Computed values

compound  system  method  remark  infrared intensity lost (per cell, as that of one line of the same height) [km/mol]
SiO2 (amorphous, surface OH: 4.1 nm⁻²)  loss peak (mostly the Si-O stretch of O bonded to Hf and Si) in the infrared difference spectrum (after less before, reacting groups only, field normal to the surface, 20 cm-1 line width) of the step (O)2Hf(NEtMe)2* + H2O → (O)2Hf(NEtMe)(OH)* + HNEtMe (earlier: Hf(NEtMe)4 binds at O-H and loses NEtMe as HNEtMe, then the grafted group loses NEtMe as HNEtMe to another O-H), 1.5 nm² surface cell  r²SCAN+rVV10  not checked against measurements; one small patch, and a learned potential made the glass; the product may have lower forms  43